- anatase-type tin(IV) oxide in I4<sub>1</sub>/amd, #141: SevenNet-l3i5 (machine-learned potential) energy relative to the Pnma structure -73.50 meV/atom
- AgTlTe in Cmcm, #63: rMS-RPBEl (remark: doubtful: it includes the strain energy of another functional's geometry) energy relative to the Pnma structure 4.25 meV/atom
- lanthanum yttriate (LaYO<sub>3</sub>) in Imma, #74: PBEsol energy relative to the Pnma structure 34.38 meV/atom
- Ni2In-type calcium dihydride, unrelaxed symmetry: Cmcm: TPSS energy relative to the Pnma structure 52.08 meV/atom
- yttrium orthoscandate (YScO<sub>3</sub>) in P6<sub>3</sub>/mmc, #194: SevenNet-l3i5 (machine-learned potential) energy relative to the Pnma structure 5.83 meV/atom